DFT results

compound & symmetry & system & functional & remark & result \\
\hline
ZrTaIr$_{2}$Si$_{2}$ & Pmn2$_{1}$, #31 & neutral zirconium-on-silicon antisite defect (next to 4 Ir, 2 Ta and 3 Zr), relative to the pure elements, supercell of 24 atoms & PET-OMAD-S (machine-learned potential) & - & energy of formation 3.75 eV \\
Sn2Si3GeN8 & Pm & - & HSE & doubtful: it includes the strain energy of another functional's geometry & excess enthalpy over a mechanical mixture of Pm SnGe$_{2}$N$_{4}$ and Pm SnSi$_{2}$N$_{4}$ -14.40 meV/atom \\